Task: estimate the HSE06 on r2SCAN geometries result for an O atom (bonded to 2 In and 2 Zn; 3.27 Å from the defect) at an O vacancy (charge +2; the missing O was bonded to 2 In, 1 Ga and 1 Zn; nearest metals Ga at 2.1 Å, In at 2.4 Å, Zn at 2.6 Å, In at 2.8 Å and Zn at 3.2 Å) in amorphous InGaZnO4 (remark: such values missed their lab check; a learned potential made the glass; includes a lasting rearrangement of the glass).
Answer: ¹⁷O quadrupolar coupling constant C_Q 2.18 MHz